Simulation summary

Crystal  Space group  Method  Remark  Ratio of bulk modulus to shear modulus  Longitudinal speed of sound [km s⁻¹]  Shear-wave speed c_s [km s⁻¹]  Mean sound velocity v_m [km s⁻¹]  Debye temperature [K]  Minimum lattice thermal conductivity κ_min [W/(m K)]
CaSc3Ga4  P4/mmm, tetragonal  r2SCAN  metallic, and in good metals electrons carry most of the heat  1.92  5.03  2.79  3.11  342  0.81
CsNi(SCN)3  P21/c  r2SCAN  -  2.18  3.18  1.70  1.90  204  0.48
Y2Pd5Ge2  P4/mmm, tetragonal  r2SCAN  metallic, and in good metals electrons carry most of the heat  2.75  4.67  2.31  2.59  296  0.76
Mg2Zr5O12  P-1  r2SCAN  -  2.42  7.41  3.82  4.28  561  1.6